Calculated properties

At the SevenNet-l3i5+D3(BJ) (machine-learned potential) level, AlIn3P2O10 [P1, No. 1] (remark: doubtful: the cell and its end members may not have kept one structure) shows a formation energy referenced to the P-1 phases of In2PO5 and Al2PO5 of 11.04 meV per atom. According to revPBE+D3(BJ), AlInPO5 [P1, No. 1] (remark: doubtful: it includes the strain energy of another functional's geometry) has a formation energy referenced to the P-1 phases of In2PO5 and Al2PO5 of -22.67 meV per atom.